optPBE-vdW gives Ba3Sc2O7 (I4/mmm) an atomic volume of 16.1 A^3/atom.
HSE06 predicts that CaRu2Al3 (P4/mmm) has a mean density of states in a window of roughly ±0.2 eV centred on EF of 0.351 states/eV per atom, a shear modulus (VRH average) of 82.20 GPa, a Hill-averaged Young's modulus of 198.5 GPa, a stiffness matrix element C11 of 260.2 GPa, a stiffness matrix element C12 of 69.04 GPa and a stiffness matrix element C13 of 60.31 GPa.